NbRu₂Al [Fm-3m, #225], Sb at the Ru position (Sb_Ru), 6.25% Sb substitution by SCAN → electronic DOS in a window of about ±0.4 eV centered on the Fermi energy 0.439 states/eV per atom
Cu3AsS4 [Pmn21], Sn substituting for Cu (site 2 of 2), 1 in 12 by rev-vdW-DF2 → electronic DOS in a window of about ±0.4 eV centered on the Fermi energy 0.443 states/eV per atom
MgLa2Zn [P4/mmm], Hf substituting for La, 1 in 16 by r2SCAN → electronic DOS in a window of about ±0.4 eV centered on the Fermi energy 0.887 states/eV per atom
Ca₂Au₂PSb [P3m1, #156], neutral Ca vacancy (V_Ca) (site 1 of 2), supercell size: 24 atoms by r2SCAN (remark: doubtful) → electronic DOS in a window of about ±0.4 eV centered on the Fermi energy 0.248 states/eV per atom
ScPdGe [P31m] by HSE06 → electronic DOS in a window of about ±0.4 eV centered on the Fermi energy 0.390 states/eV per atom
Ag₅Al₃ [P-4m2, #115] by HSE06 → electronic DOS in a window of about ±0.4 eV centered on the Fermi energy 0.214 states/eV per atom
SrTa₃O₆ [R3m, #160] by PBEsol → electronic DOS in a window of about ±0.4 eV centered on the Fermi energy 0.412 states/eV per atom
Pd₄Au₂Ag [P1, #1] by HSE06 → electronic DOS in a window of about ±0.4 eV centered on the Fermi energy 0.644 states/eV per atom
Ti₃AgS₆ [P-31c, #163] by r2SCAN → electronic DOS in a window of about ±0.4 eV centered on the Fermi energy 0.460 states/eV per atom
BaPt2P [I41/amd], neutral Pt-on-P antisite, 32-atom cell by PBEsol → electronic DOS in a window of about ±0.4 eV centered on the Fermi energy 0.350 states/eV per atom
Ti₄GaN₂ [Cmcm, #63] by OFR2 → electronic DOS in a window of about ±0.4 eV centered on the Fermi energy 0.471 states/eV per atom
Fe₃IrSi₄ [R3, #146] by r2SCAN → electronic DOS in a window of about ±0.4 eV centered on the Fermi energy 0.524 states/eV per atom, near-E_F spin polarization -54.43 %, maximum atom-resolved spin moment 1.187 μB
Zr₂Cu₂GeSiP₂ [P-4m2, #115] by optB88-vdW → electronic DOS in a window of about ±0.4 eV centered on the Fermi energy 0.171 states/eV per atom
Nb3Cr [Fm-3m] by r2SCAN → electronic DOS in a window of about ±0.4 eV centered on the Fermi energy 1.182 states/eV per atom
Fe₄Pt₃Pd [P4/mmm, #123], neutral Pt antisite on the Fe site (Pt_Fe), supercell size: 32 atoms by r2SCAN → electronic DOS in a window of about ±0.4 eV centered on the Fermi energy 0.609 states/eV per atom, near-E_F spin polarization -53.76 %, total spin moment m_s of the cell 54.38 μB, maximum atom-resolved spin moment 3.354 μB
Zr₃RuRh₂ [P4/mmm, #123], Mn at the Ru position (Mn_Ru), 1 out of 4 by OFR2 → electronic DOS in a window of about ±0.4 eV centered on the Fermi energy 0.771 states/eV per atom
TiMo₅PtAl [Pmm2, #25], neutral Mo antisite on the Pt site (Mo_Pt), supercell size: 32 atoms by PBEsol → electronic DOS in a window of about ±0.4 eV centered on the Fermi energy 0.897 states/eV per atom
RuPtNi₂Si₈ [P-1, #2] by BEEF-vdW → electronic DOS in a window of about ±0.4 eV centered on the Fermi energy 0.259 states/eV per atom
ScCu₅ [P6/mmm, #191], Pd at the Cu position (Pd_Cu) (6-fold site), 6.67% Pd substitution by r2SCAN → electronic DOS in a window of about ±0.4 eV centered on the Fermi energy 0.512 states/eV per atom
Ca2Pd2Cu [Immm], neutral Pd-on-Cu antisite, 30-atom cell by HSE06 → electronic DOS in a window of about ±0.4 eV centered on the Fermi energy 0.285 states/eV per atom
PtGaSi [F-43m, #216], Cu at the Si position (Cu_Si), 1 out of 8 by PBEsol → electronic DOS in a window of about ±0.4 eV centered on the Fermi energy 0.391 states/eV per atom
CaAu2SiGe [Fmm2] by PBEsol → electronic DOS in a window of about ±0.4 eV centered on the Fermi energy 0.300 states/eV per atom, CaAu₂Ge₂–CaAu₂Si₂ mixing energy (I4/mmm endmembers as reference) -0.047 meV per atom
Ni₂Au₂In [C2/c, #15], Hg at the Au position (Hg_Au) (next to 2 Au, 2 In and 6 Ni), 1 out of 12 by PBEsol → electronic DOS in a window of about ±0.4 eV centered on the Fermi energy 0.652 states/eV per atom
ScPdZn₄ [F-43m, #216], neutral Sc antisite on the Zn site (Sc_Zn), supercell size: 24 atoms by HSE06 → electronic DOS in a window of about ±0.4 eV centered on the Fermi energy 0.457 states/eV per atom